Simulation summary

formula & symmetry & functional & remark & result \\
\hline
monoclinic La2GeBr2 & C2/m, No. 12 & LDA & - & calculated band-gap energy 0.34 eV \\
SrCaCu2As2 & P-3m1 & SevenNet-0 (machine-learned potential) & without LO-TO splitting & top zone-centre optical mode 176 1/cm \\